{"compound": "Mg2Ge2PBi2As", "space_group": "C2", "method": "r2SCAN", "mixing enthalpy with respect to C2 Mg2Ge2PAs3 and C2 Mg2Ge2PBi3 [meV atom⁻¹]": 33.17}